{"formula": "orthorhombic GdBO3", "sg": "Pnma", "xc": "DFT-PBE", "ρ_calc [g/cm3]": 6.31, "energy relative to competing phases [meV atom⁻¹]": 48, "atomization energy per atom [eV atom⁻¹]": 6.88}
{"formula": "monoclinic CeLiO2", "sg": "P21/c", "xc": "r2SCAN+U", "ρ_calc [g/cm3]": 5.85, "energy relative to competing phases [meV atom⁻¹]": 12}
{"formula": "orthorhombic MnLiRbO2", "sg": "Amm2", "xc": "DFT-r2SCAN", "ρ_calc [g/cm3]": 3.95, "energy relative to competing phases [meV atom⁻¹]": 14, "atomization energy per atom [eV atom⁻¹]": 4.03}
{"formula": "rhombohedral Sn2Zn2SbP3", "sg": "R3m", "xc": "DFT-r2SCAN", "ρ_calc [g/cm3]": 4.90, "energy relative to competing phases [meV atom⁻¹]": 79, "atomization energy per atom [eV atom⁻¹]": 2.93, "DOS(EF) [per eV per atom]": 0.03}
{"formula": "RbBr5", "sg": "P4bm", "xc": "r2SCAN+rVV10", "ρ_calc [g/cm3]": 4.08, "atomization energy per atom [eV atom⁻¹]": 2.07}
{"formula": "orthorhombic WV2Si", "sg": "Ama2", "xc": "DFT-r2SCAN", "ρ_calc [g/cm3]": 9.69, "energy relative to competing phases [meV atom⁻¹]": -3, "atomization energy per atom [eV atom⁻¹]": 5.94, "DOS(EF) [per eV per atom]": 0.42}
{"formula": "hexagonal RuTaB", "sg": "P-62m", "xc": "DFT-r2SCAN", "ρ_calc [g/cm3]": 13.32, "energy relative to competing phases [meV atom⁻¹]": 63, "atomization energy per atom [eV atom⁻¹]": 7.44, "DOS(EF) [per eV per atom]": 0.55}
{"formula": "triclinic Mo2Pd2Ag3Cl13", "sg": "P-1", "xc": "r2SCAN+U+rVV10", "ρ_calc [g/cm3]": 4.25, "energy relative to competing phases [meV atom⁻¹]": 60}